Computed values

NaRuO2 (C2/m, no. 12) by r2SCAN -> field gradient Vzz (Na) -0.76 ×10²¹ V/m², field gradient's asymmetry (Na) 0.30, quadrupole coupling size (Na) 1.92 MHz, highest NQR line (Na) 0.973 MHz, field gradient Vzz (Ru) 8.73 ×10²¹ V/m², field gradient's asymmetry (Ru) 0.56